Calculated properties

Compound  Space group  System  Method  Remark  E_vac − E_VBM [eV]
Al2B3GaN6  #157  (10-10) face, 12.8 Å film  HSE06@PBE  -  5.83
CoAlCl6  -  neutral Cl vacancy in a sheet, 32-atom cell  PBEsol  doubtful  5.59
InGeTe  R-3m  sheet, 2 layers  TASK  -  4.98
LiBC  P63/mmc  (11-20) surface, 5.5 Å film  revTPSS  -  4.10
BeCu2Br4  I-42m  (100) surface, 11.2 Å film  r2SCAN  -  5.81
PbS2  #205  (001) face, 10.3 Å film  mBEEF  -  4.51
Ca4F2O3  #12  (110) face, 12.6 Å film  PBEsol  -  4.01
PdS  #131  (101) face, 12.1 Å film  HISS  -  6.50
EuGeLi2S4  #121  (100) face, 13.0 Å film  r2SCAN  -  4.53
Ba2HIO  -  (100) film, about 12 Å thick (on the ordered crystal's own axes), with Ca for the outermost Ba  sX-LDA  -  5.88
Ba7OSb4  #12  (001) face, 9.7 Å film  HSE06  -  3.01
Br6K2Os  #12  (001) face, 11.9 Å film  r2SCAN  -  5.28